- B2 FeAl: r2SCAN formation enthalpy -0.1 eV per atom; vs measured: formation enthalpy = -50 kJ/mol, or -0.26 eV/atom (B2)
- VRuCoSi3 [R3m]: PBEsol formation enthalpy -0.4 eV per atom
- In4P3Sb [#38]: LDA formation enthalpy -0.1 eV per atom
- MoNiSi2 [#8]: optB88-vdW (remark: doubtful: it includes the strain energy of another functional's geometry) formation enthalpy -0.2 eV per atom